Calculated properties

crystal, case, theory, remark, result
gas-phase dissociation AlMe(NCO)⁺ → Al(NCO)⁺ + CH3, -, ωB97M-V//ωB97X-D3(BJ), not checked against measurements, reaction energy for dissociation at 0 K 3.90 eV
near-interface O dangling bond back-bonded to two Al for amorphous Al2O3 on monolayer MoS2, 2.0 Å into the amorphous Al2O3 from interface 2, HSE06+D3(BJ), one site in one model; the defect moves or rebonds away from this site; this method missed its lab check, trap level E_t(+1/0) measured from E_V of the MoS2 monolayer 0.24 eV
amorphous InGaZnO4 of low density (5.53 g/cm³), -, r²SCAN, a learned potential made the glass, average Bader charge on In atoms 1.94 e; average Bader charge on Ga atoms 1.94 e; average Bader charge on Zn atoms 1.31 e; average Bader charge on O atoms -1.30 e
"freestanding HfO2 membrane with (100) faces and 8 cation layers, derived from the tetragonal P42/nmc polymorph", "indexed on a 3.6 × 3.6 × 5.2 Å cell, with 3 × (O replaced by 2 F) on each face per 37 Å² cell", r2SCAN+rVV10, not checked against measurements; it may have no barrier to the lower form; only metastable, "surface stress f_xx (x along the 5.16 Å cell edge, tensile > 0) 2.23 N/m; in-plane surface stress normal to the 5.16 Å lattice vector (positive = tensile) -0.69 N/m; absolute off-diagonal component of the surface stress tensor, with one axis along the 5.16 Å cell edge 0.45 N/m"
interstitial oxygen in amorphous indium gallium zinc oxide (In:Ga:Zn = 1:1:2), "charge -2, as an oxide ion, with O bonded to Ga at 1.89 Å, Ga at 1.92 Å, Zn at 1.94 Å", r²SCAN, a learned potential made the glass, highest harmonic LVM wavenumber of the defect in a rigid host 625 cm^-1; QTAIM charge of that O atom -1.32 e
pseudomorphic Cu on Ni(111), -, rev-vdW-DF2, the same calculation in r2SCAN+rVV10 missed its lab check on wetting, "ΔE_f (ML 1) per atom vs. unstrained bulk metal, negative for wetting -0.16 eV; formation energy per atom of monolayer 2 relative to the unstrained bulk metal -0.01 eV; formation energy per atom of monolayer 3 relative to the unstrained bulk metal 0.02 eV; difference in surface energy between the 1 ML-covered and clean substrate, film atoms referenced to the bulk metal -0.49 J/m^2; E_b(1 ML) = (E_slab + N E_atom − E_ML/slab)/N 3.76 eV; energy change per atom on swapping the first monolayer with the substrate's outermost layer 0.22 eV"
Ba-substituted perovskite SrTiO3 (4 Ba on Sr sites per 8 formula units), "one quasi-random cell, (001) film at -1% biaxial strain, space group P42mc, pseudocubic axes a ≤ b", PBEsol, not checked against measurements; for one orientation of the dopants, lattice parameter along the a axis 3.902 angstrom; unit cell parameter b 3.902 angstrom; lattice parameter c 4.000 angstrom; unit-cell volume per formula unit (V/Z) 60.89 Å³; average cation–anion–cation bond angle between linked octahedra 173.7 degrees
Al2O3/In0.5Ga0.5As(110), mean line of the regular In atoms inside the In0.5Ga0.5As in a stack, r2SCAN ΔSCF on HSE06 geometries, one small model of the interface; the alloy is an ordered stand-in, "In 3d core-level shift vs. InCl3 gas (solid BE from the In0.5Ga0.5As VBM, gas BE from the vacuum level) -9.27 eV"
gas-phase reaction MoF6 + Si(NH2)(OSiH3)3 → Mo(NHSi(OSiH3)3)F5 + HF, second reactant: a molecular model of an amino group on oxide; surface modeled: silicon oxynitride, ωB97M-V//ωB97X-D3(BJ), not checked against measurements, ΔH of reaction at 298 K 19.9 kJ/mol; Gibbs free energy of the products relative to the reactants at 100 °C and 1 bar 33.5 kJ/mol; Gibbs free energy of the products relative to the reactants at 200 °C and 1 bar 37.7 kJ/mol; Gibbs free energy of the products relative to the reactants at 300 °C and 1 bar 41.8 kJ/mol; Gibbs free energy of the products relative to the reactants at 400 °C and 1 bar 45.9 kJ/mol
acac* + CH3OH* → Hacac* + CH3O* on Mo(110), "Hacac: acetylacetone (enol), acac: acetylacetonate", RPBE//rev-vdW-DF2, a lower minimum lies just before the saddle, activation barrier from reactants adsorbed at infinite separation 0.44 eV
one hafnium atom on an unsupported 1T-phase SnS2 monolayer with one sulfur vacancy on the upper side, -, r2SCAN+rVV10, "not checked against measurements; may not be converged; a trap on the path costs more to leave; from below, a trap on the path costs more to leave; the highest hop lies on one face, not in the crossing", "energy barrier for penetration through the sheet from above, measured from the landing site 0.68 eV; E_a for penetration of the sheet from below, from the landing site 1.58 eV"
the reaction CH3F* → CH3* + F* on Si-terminated C54-TiSi2(111), -, harmonic transition-state theory on RPBE//rev-vdW-DF2, -, "log10 of the forward rate constant in s⁻¹ at 200 °C 3.4; log10 of the forward rate constant in s⁻¹ at 300 °C 5.0; log10 of the forward rate constant in s⁻¹ at 400 °C 6.1; log10 of the reverse rate constant in s⁻¹ at 300 °C, per site at unit coverages -7.7; log10 of the reactive sticking coefficient at 300 °C -9.7"